First-principles data

tetragonal AgZn2Al (space group #119) | HSE06 | C44: -1.94 GPa